Computed values

An ordered monolayer of the thiol C12H23F3S (R-SH → RS* + H*, R = 12,12,12-trifluorododecyl, H* on a surface anion) on uncovered (101̄0) surface of hexagonal wurtzite-type ZnO (surface density 3.98 molecules per nm², 2 in each cell) was studied in rev-vdW-DF2, where its tail gauche bond count equals 0 per cell, its average number of bonds to the surface equals 1.5 per molecule and its mean bonding distance between sulfur in the molecule and zinc in the surface equals 2.34 angstrom.

An ordered monolayer of the thiol C12H23F3S (R-SH → RS* + ½ H2, R = 12,12,12-trifluorododecyl) on bare (111)-oriented iridium surface (surface density 3.14 molecules per nm², 1 in each cell) was studied in rev-vdW-DF2, where its tail gauche bond count equals 0 per cell, its average number of bonds to the surface equals 2 per molecule and its mean bonding distance between sulfur in the molecule and iridium in the surface equals 2.35 angstrom.

An ordered monolayer of the sulfonic acid C10H5F17O3S (R-SO3H → RSO3* + ½ H2, R = 1H,1H,2H,2H-perfluorodecyl) on bare (0001)-oriented cobalt surface (surface density 2.72 molecules per nm², 1 in each cell) was studied in rev-vdW-DF2, where its tail gauche bond count equals 0 per cell, its average number of bonds to the surface equals 3 per molecule and its mean bonding distance between oxygen in the molecule and cobalt in the surface equals 2.11 angstrom.